DFT results

compound	symmetry	case	theory	remark	result
2H-TaS2	P63/mmc	sheet, 3 layers	rev-vdW-DF2	doubtful: the average over energy may be far from the value at the Fermi level itself, and can even change the other way	density of states within about 0.2 eV of the Fermi level 0.791 states/eV per atom
CuNi<sub>2</sub>Hf	I4/mmm	-	HSE06	doubtful: it includes the strain energy of another functional's geometry	energy of formation -0.34 eV per atom